First-principles data

Cu7Ag (Fm-3m, no. 225); PBEsol; K_0 156 GPa